Relaxed structures from a DFT study of P on Si's site at the Si core of the 90° Shockley partial in SiC (F-43m)

They can include metastable forms and reference structures, such as a clean host or a free molecule. Learned potentials proposed many of the starting structures, and made any amorphous part.

The defect in the dipole's cell (C288PSi287, charge +2, net moment 1 μB), relaxed in r2SCAN:
576
Lattice="15.0888 -15.1411 0.0158 16.9147 15.1411 -0.0209 0 0 12.3218" pbc="T T T"
C 12.054 -10.414 0.01
Si 13.834 -9.777 0.009
C 8.443 -7.882 0.017
C 13.823 -7.882 0.007
Si 15.607 -7.252 0.006
C 15.644 -5.363 0.006
C 20.928 -5.383 0.006
Si 22.701 -4.785 0.022
Si 6.599 -4.705 0.009
Si 12.09 -4.717 0.003
Si 17.433 -4.734 0.003
C 22.754 -2.901 0.024
C 27.848 -2.917 0.007
C 12.189 -2.822 0.004
C 17.537 -2.846 0.001
Si 2.875 -2.202 0.01
Si 14.032 -2.199 0.004
C 2.632 -0.309 0.018
C 14.278 -0.314 0.008
Si 6.048 0.378 0.009
C 16.273 2.211 -0.001
C 27.269 2.158 0.005
Si 18.079 2.842 -0.005
Si 29.042 2.83 -0.007
Si 12.824 2.901 -0.002
C 18.152 4.733 0.001
C 23.549 4.681 0.028
C 12.864 4.764 0.005
Si 25.351 5.327 0.004
Si 14.63 5.379 0.002
Si 19.95 5.352 0.005
C 9.34 7.242 -0.003
C 14.636 7.255 0.006
C 19.966 7.253 0.002
Si 11.106 7.855 0.019
Si 16.401 7.887 0
Si 21.755 7.882 0.006
C 11.083 9.715 0.047
C 16.365 9.775 -0.005
C 21.732 9.79 -0.005
Si 12.829 10.356 0.005
Si 18.127 10.406 -0.008
C 18.035 12.3 -0.017
Si 14.471 12.907 -0.018
Si 10.913 0.5 0.132
Si 23.544 2.754 0.065
Si 24.524 -2.323 0.17
C 25.058 -0.5 0.606
Si 8.801 0.518 1.145
C 26.593 -0.493 1.316
C 13.055 -12.935 1.546
Si 14.811 -12.293 1.549
C 14.739 -10.405 1.548
C 20.034 -10.37 1.533
Si 16.503 -9.767 1.547
C 11.13 -7.885 1.547
C 16.492 -7.884 1.545
C 21.778 -7.883 1.539
Si 12.929 -7.254 1.548
Si 18.262 -7.25 1.544
C 12.965 -5.351 1.548
C 18.293 -5.371 1.543
C 7.548 -5.297 1.546
Si 20.068 -4.753 1.545
Si 9.365 -4.666 1.509
Si 14.772 -4.73 1.547
C 20.15 -2.87 1.54
C 14.876 -2.837 1.548
C 9.399 -2.724 1.454
Si 11.332 -2.157 1.53
Si 16.697 -2.205 1.54
C 22.171 -0.382 1.489
C 16.931 -0.319 1.527
Si 18.76 0.31 1.498
Si 30.175 0.313 1.509
C 3.263 2.23 1.532
C 13.639 2.221 1.541
C 18.958 2.199 1.528
C 8.448 2.323 1.459
Si 20.794 2.803 1.533
Si 4.979 2.91 1.512
Si 15.425 2.851 1.54
Si 10.203 2.957 1.521
C 15.493 4.737 1.542
C 20.845 4.709 1.543
C 26.244 4.666 1.539
C 10.219 4.798 1.538
Si 6.698 5.407 1.509
Si 11.992 5.386 1.544
Si 17.275 5.367 1.541
C 17.29 7.259 1.541
C 22.667 7.251 1.549
Si 13.75 7.875 1.547
Si 19.07 7.887 1.54
C 13.716 9.751 1.548
C 19.041 9.786 1.535
Si 15.464 10.395 1.536
Si 20.818 10.421 1.534
C 15.375 12.282 1.523
Si 17.111 12.928 1.522
C 16.899 14.822 1.515
Si 11.13 -9.805 1.552
Si 23.548 -7.29 1.55
Si 7.544 -7.238 1.558
C 23.543 -5.445 1.559
Si 25.293 -4.836 1.625
C 3.825 -2.817 1.553
Si 21.925 -2.272 1.553
Si 26.967 -2.329 1.555
Si 5.605 -2.167 1.562
C 5.334 -0.27 1.588
C 11.725 -0.296 1.596
Si 13.491 0.333 1.564
Si 3.462 0.35 1.553
Si 26.268 2.726 1.552
Si 22.653 5.325 1.567
C 11.989 7.245 1.556
C 25.265 -2.995 1.715
C 24.384 2.107 1.656
Si 23.92 0.232 1.869
C 9.018 -0.266 2.902
Si 8.575 -2.121 3.026
C 29.285 -0.336 3.01
Si 21.34 0.268 3.019
Si 27.402 0.265 2.962
Si 7.591 2.954 3.009
C 7.581 4.797 3.045
C 15.719 -12.925 3.088
Si 17.46 -12.278 3.09
C 12.051 -10.422 3.088
C 17.397 -10.401 3.086
Si 13.832 -9.781 3.087
Si 19.148 -9.756 3.082
C 8.441 -7.883 3.096
C 13.824 -7.886 3.086
C 19.134 -7.89 3.083
Si 15.607 -7.255 3.085
Si 20.896 -7.27 3.08
Si 10.235 -7.234 3.084
C 15.646 -5.366 3.084
C 20.905 -5.417 3.085
C 10.255 -5.3 3.071
Si 22.671 -4.844 3.092
Si 6.649 -4.655 3.092
Si 12.081 -4.706 3.087
Si 17.433 -4.736 3.083
C 22.677 -3.02 3.089
C 27.851 -2.902 3.102
C 12.159 -2.805 3.096
C 17.535 -2.849 3.08
C 6.641 -2.679 3.089
Si 2.869 -2.204 3.087
Si 14.024 -2.193 3.091
Si 19.326 -2.224 3.077
C 2.639 -0.308 3.085
C 14.286 -0.308 3.11
C 19.544 -0.336 3.056
Si 0.822 0.326 3.069
Si 16.103 0.324 3.085
Si 10.854 0.367 3.096
C 11.006 2.245 3.061
C 16.28 2.211 3.078
C 21.657 2.156 3.096
C 27.245 2.163 3.064
C 5.837 2.334 3.065
Si 18.086 2.84 3.073
Si 29.031 2.82 3.06
Si 12.793 2.862 3.076
C 12.844 4.737 3.084
C 18.157 4.734 3.078
C 23.545 4.681 3.128
Si 25.351 5.325 3.086
Si 9.346 5.406 3.073
Si 14.621 5.366 3.082
Si 19.956 5.355 3.082
C 14.629 7.245 3.085
C 9.339 7.253 3.083
C 19.976 7.263 3.08
Si 11.11 7.851 3.102
Si 16.397 7.882 3.081
Si 21.77 7.897 3.085
C 11.092 9.7 3.129
C 16.362 9.771 3.077
C 21.761 9.826 3.075
Si 12.829 10.36 3.094
Si 18.125 10.404 3.073
C 18.031 12.296 3.064
Si 14.467 12.917 3.055
Si 5.961 0.502 3.165
Si 23.532 2.755 3.185
Si 24.358 -2.347 3.267
C 23.844 -0.514 3.732
Si 8.168 0.528 4.33
C 22.304 -0.503 4.405
C 26.736 -0.38 4.547
C 13.041 -12.938 4.621
Si 14.806 -12.297 4.625
C 14.736 -10.409 4.628
C 20.036 -10.369 4.629
Si 11.148 -9.782 4.629
Si 16.501 -9.77 4.626
C 11.139 -7.872 4.623
C 16.489 -7.887 4.626
C 21.78 -7.88 4.621
Si 18.259 -7.255 4.624
Si 23.549 -7.278 4.638
Si 7.543 -7.239 4.637
Si 12.935 -7.249 4.624
C 12.971 -5.351 4.621
C 18.288 -5.378 4.625
C 23.546 -5.428 4.645
C 7.548 -5.301 4.633
Si 20.062 -4.766 4.623
Si 9.363 -4.67 4.623
Si 14.776 -4.73 4.624
C 20.136 -2.894 4.621
C 3.816 -2.828 4.623
C 14.883 -2.841 4.624
C 9.395 -2.731 4.619
Si 21.907 -2.329 4.612
Si 26.961 -2.272 4.632
Si 5.588 -2.171 4.627
Si 11.293 -2.159 4.65
Si 16.699 -2.205 4.621
C 16.933 -0.32 4.621
Si 13.438 0.344 4.645
Si 18.741 0.314 4.603
Si 30.153 0.311 4.569
Si 3.427 0.351 4.633
C 3.262 2.233 4.618
C 13.631 2.223 4.62
C 18.946 2.204 4.617
C 8.437 2.325 4.559
Si 15.425 2.849 4.617
Si 20.775 2.818 4.621
Si 26.339 2.806 4.637
Si 4.982 2.914 4.625
Si 10.206 2.917 4.602
C 15.492 4.736 4.621
C 20.838 4.719 4.627
C 26.279 4.711 4.621
C 10.215 4.772 4.61
Si 22.646 5.337 4.649
Si 6.701 5.408 4.594
Si 11.988 5.377 4.627
Si 17.276 5.365 4.619
C 11.988 7.238 4.638
C 17.29 7.257 4.62
C 22.664 7.258 4.63
Si 13.75 7.87 4.627
Si 19.07 7.884 4.62
C 13.718 9.743 4.628
C 19.04 9.782 4.613
Si 15.464 10.397 4.615
Si 20.817 10.415 4.614
C 15.374 12.288 4.602
Si 17.113 12.93 4.601
C 16.9 14.824 4.583
Si 25.303 -4.824 4.684
C 25.28 -2.974 4.74
C 5.219 -0.287 4.679
C 11.554 -0.268 4.69
C 24.558 2.141 4.741
Si 24.988 0.259 4.953
C 7.823 -0.287 5.992
Si 21.513 0.259 6.048
Si 8.328 -2.153 6.103
C 19.631 -0.339 6.103
C 29.365 -0.339 6.124
Si 27.567 0.264 6.08
C 21.689 2.157 6.138
Si 7.589 2.952 6.112
C 7.58 4.795 6.13
Si 9.348 5.397 6.15
C 18.04 12.303 6.145
Si 14.472 12.908 6.142
C 15.713 -12.925 6.168
Si 17.453 -12.277 6.169
C 12.054 -10.414 6.17
C 17.397 -10.397 6.168
Si 13.834 -9.776 6.169
Si 19.148 -9.745 6.164
C 8.443 -7.882 6.177
C 13.823 -7.882 6.167
C 19.141 -7.876 6.165
Si 15.607 -7.252 6.166
Si 20.908 -7.252 6.162
Si 10.24 -7.244 6.164
C 15.644 -5.363 6.166
C 20.928 -5.382 6.167
C 10.27 -5.327 6.151
Si 22.701 -4.784 6.183
Si 6.602 -4.705 6.174
Si 12.091 -4.718 6.162
Si 17.433 -4.734 6.164
C 22.754 -2.901 6.185
C 27.848 -2.916 6.168
C 6.529 -2.801 6.172
C 12.19 -2.822 6.16
C 17.537 -2.846 6.162
Si 2.882 -2.202 6.17
Si 14.034 -2.199 6.163
Si 19.337 -2.221 6.153
C 2.652 -0.307 6.186
C 14.283 -0.314 6.164
Si 0.814 0.327 6.158
Si 16.091 0.324 6.152
Si 6.069 0.378 6.197
C 16.274 2.211 6.159
C 27.269 2.158 6.165
C 5.879 2.257 6.151
C 11.069 2.348 6.154
Si 18.08 2.843 6.155
Si 23.544 2.754 6.226
Si 29.042 2.831 6.153
Si 12.829 2.904 6.162
C 18.152 4.734 6.162
C 23.549 4.682 6.189
C 12.866 4.766 6.167
Si 25.351 5.328 6.165
Si 14.632 5.381 6.164
Si 19.95 5.353 6.166
C 9.341 7.244 6.158
C 14.637 7.257 6.167
C 19.967 7.254 6.163
Si 11.107 7.856 6.181
Si 16.403 7.889 6.161
Si 21.756 7.883 6.168
C 11.083 9.716 6.208
C 16.367 9.777 6.157
C 21.733 9.791 6.158
Si 12.829 10.357 6.166
Si 18.13 10.408 6.153
Si 24.524 -2.323 6.331
Si 10.922 0.506 6.295
C 25.058 -0.5 6.767
Si 8.818 0.515 7.34
C 26.593 -0.493 7.476
C 9.41 -2.732 7.614
C 22.171 -0.382 7.65
C 8.45 2.323 7.627
C 13.054 -12.934 7.705
Si 14.811 -12.292 7.709
C 14.739 -10.405 7.708
C 20.036 -10.379 7.7
Si 11.13 -9.805 7.712
Si 16.502 -9.766 7.707
C 11.13 -7.886 7.707
C 16.492 -7.883 7.705
C 21.776 -7.883 7.7
Si 12.929 -7.254 7.708
Si 23.548 -7.29 7.711
Si 7.545 -7.239 7.72
Si 18.261 -7.25 7.705
C 12.965 -5.351 7.708
C 18.293 -5.371 7.704
C 23.543 -5.446 7.72
C 7.551 -5.299 7.709
Si 20.068 -4.752 7.706
Si 9.369 -4.67 7.671
Si 14.772 -4.73 7.707
C 20.149 -2.87 7.701
C 3.834 -2.804 7.717
C 14.876 -2.836 7.708
Si 21.925 -2.272 7.715
Si 26.966 -2.329 7.715
Si 5.62 -2.162 7.74
Si 11.341 -2.158 7.688
Si 16.697 -2.205 7.7
C 16.931 -0.318 7.687
Si 13.498 0.331 7.72
Si 18.76 0.311 7.659
Si 30.173 0.313 7.668
Si 3.463 0.358 7.734
C 3.258 2.233 7.696
C 13.644 2.22 7.702
C 18.958 2.199 7.689
Si 26.268 2.726 7.712
Si 20.795 2.803 7.694
Si 4.972 2.901 7.672
Si 15.427 2.852 7.702
Si 10.208 2.956 7.686
C 15.494 4.737 7.703
C 20.846 4.709 7.704
C 26.244 4.666 7.7
C 10.219 4.798 7.7
Si 22.654 5.325 7.728
Si 6.697 5.409 7.669
Si 11.993 5.386 7.706
Si 17.276 5.369 7.702
C 11.989 7.245 7.718
C 17.292 7.261 7.702
C 22.667 7.252 7.71
Si 13.75 7.875 7.708
Si 19.072 7.89 7.701
C 13.716 9.751 7.709
C 19.045 9.791 7.697
Si 15.464 10.396 7.697
Si 20.823 10.427 7.696
C 15.375 12.282 7.684
Si 17.111 12.929 7.682
C 16.897 14.822 7.672
Si 25.293 -4.836 7.786
C 11.743 -0.3 7.752
C 5.361 -0.236 7.828
C 24.384 2.107 7.817
C 25.265 -2.995 7.876
Si 23.92 0.231 8.03
C 9.069 -0.272 9.058
Si 27.401 0.265 9.122
C 15.714 -12.924 9.248
C 12.051 -10.421 9.249
C 17.394 -10.398 9.247
Si 13.832 -9.78 9.248
Si 19.145 -9.756 9.242
C 13.823 -7.886 9.247
C 19.133 -7.89 9.244
Si 15.606 -7.254 9.246
Si 20.895 -7.27 9.241
Si 10.236 -7.235 9.245
C 15.645 -5.365 9.245
C 20.904 -5.417 9.246
C 10.257 -5.303 9.233
Si 12.082 -4.707 9.248
Si 17.432 -4.735 9.244
C 17.534 -2.848 9.242
Si 2.864 -2.199 9.248
Si 19.326 -2.224 9.238
Si 8.601 -2.116 9.184
C 2.619 -0.305 9.243
C 19.543 -0.336 9.218
C 29.284 -0.336 9.169
Si 0.812 0.327 9.228
Si 16.103 0.325 9.246
Si 21.34 0.268 9.18
C 11.011 2.237 9.22
C 16.282 2.212 9.239
C 27.245 2.163 9.225
C 5.83 2.299 9.236
Si 18.087 2.841 9.234
Si 29.031 2.82 9.22
Si 12.793 2.858 9.237
Si 7.593 2.959 9.168
C 12.845 4.735 9.245
C 18.158 4.735 9.239
C 7.574 4.798 9.205
Si 25.351 5.324 9.247
Si 9.345 5.403 9.234
Si 14.621 5.365 9.243
Si 19.956 5.356 9.243
C 14.629 7.245 9.246
C 9.337 7.251 9.244
C 19.977 7.265 9.241
Si 16.397 7.883 9.242
Si 21.771 7.899 9.246
C 16.362 9.771 9.237
C 21.764 9.83 9.237
Si 18.125 10.405 9.234
C 18.03 12.297 9.224
Si 14.466 12.916 9.216
Si 17.453 -12.274 9.252
C 8.442 -7.885 9.257
Si 22.67 -4.844 9.253
Si 6.654 -4.654 9.255
C 22.677 -3.02 9.25
C 27.851 -2.903 9.263
C 12.162 -2.805 9.258
C 6.654 -2.672 9.254
Si 14.026 -2.193 9.252
C 14.288 -0.308 9.272
Si 10.865 0.351 9.255
C 21.657 2.156 9.257
Si 23.532 2.755 9.347
C 23.546 4.68 9.29
Si 11.109 7.849 9.263
C 11.091 9.699 9.29
Si 12.828 10.359 9.255
Si 24.357 -2.347 9.428
P 6.025 0.51 9.381
C 23.844 -0.514 9.893
Si 8.134 0.513 10.421
C 22.304 -0.502 10.566
C 26.736 -0.381 10.708
Si 30.15 0.31 10.73
C 8.422 2.31 10.705
C 16.892 14.824 10.742
C 13.039 -12.938 10.782
Si 14.803 -12.297 10.788
C 14.734 -10.408 10.789
C 20.033 -10.371 10.785
Si 11.148 -9.782 10.79
Si 16.499 -9.769 10.788
C 11.14 -7.872 10.785
C 16.488 -7.886 10.787
C 21.778 -7.881 10.782
Si 18.258 -7.254 10.784
Si 23.548 -7.28 10.799
Si 7.544 -7.24 10.798
Si 12.935 -7.249 10.786
C 12.97 -5.351 10.784
C 18.288 -5.378 10.785
C 23.545 -5.429 10.806
C 7.55 -5.303 10.794
Si 20.061 -4.766 10.784
Si 25.302 -4.825 10.845
Si 9.366 -4.671 10.784
Si 14.775 -4.73 10.786
C 20.135 -2.894 10.782
C 3.816 -2.82 10.783
C 14.882 -2.84 10.786
C 9.401 -2.734 10.781
Si 21.907 -2.329 10.773
Si 26.961 -2.272 10.793
Si 5.585 -2.163 10.777
Si 11.298 -2.159 10.813
Si 16.698 -2.205 10.783
C 16.931 -0.319 10.783
C 5.181 -0.245 10.781
Si 13.437 0.342 10.808
Si 18.74 0.315 10.765
Si 3.4 0.35 10.79
C 3.251 2.234 10.778
C 13.632 2.222 10.782
C 18.946 2.204 10.778
Si 15.424 2.848 10.778
Si 20.775 2.818 10.782
Si 26.339 2.806 10.798
Si 4.966 2.914 10.794
Si 10.197 2.903 10.756
C 15.492 4.735 10.782
C 20.839 4.719 10.788
C 26.279 4.711 10.783
C 10.21 4.763 10.77
Si 22.647 5.337 10.81
Si 6.698 5.407 10.756
Si 11.985 5.372 10.787
Si 17.276 5.365 10.78
C 11.985 7.234 10.799
C 17.29 7.257 10.781
C 22.664 7.258 10.791
Si 13.748 7.868 10.788
Si 19.071 7.885 10.781
C 13.717 9.741 10.788
C 19.04 9.784 10.774
Si 15.463 10.395 10.776
Si 20.817 10.419 10.775
C 15.372 12.286 10.762
Si 17.109 12.93 10.761
C 25.279 -2.974 10.901
C 11.565 -0.271 10.855
C 24.558 2.141 10.902
Si 24.989 0.258 11.115
C 7.809 -0.281 12.1
Si 21.513 0.259 12.209
Si 27.567 0.263 12.242
C 15.71 -12.926 12.329
Si 17.45 -12.277 12.332
C 17.396 -10.396 12.328
Si 19.146 -9.742 12.323
C 19.14 -7.874 12.324
Si 20.907 -7.252 12.323
Si 10.24 -7.243 12.326
C 10.27 -5.326 12.313
C 6.524 -2.8 12.322
Si 19.337 -2.221 12.314
Si 8.322 -2.149 12.252
C 19.631 -0.339 12.264
C 29.365 -0.339 12.287
Si 0.808 0.324 12.319
Si 16.089 0.324 12.316
C 21.689 2.157 12.299
C 5.872 2.259 12.305
C 11.064 2.343 12.313
Si 7.584 2.947 12.264
C 7.578 4.792 12.288
Si 9.346 5.394 12.309
